C₁₈H₈N₅S₂ (space group P2₁/m, no. 11) was studied in r2SCAN+rVV10, where its absorption of a small sphere in water (400 to 700 nm) equals 6.6 μm²/μm³ and its absorption of a small sphere in water (700 to 1350 nm) equals 3.1 μm²/μm³.

Within r²SCAN, Sc₂Ti₄Ge₃N₃ (space group C2/c, no. 15) is found to have a formation energy of -1.35 eV per atom.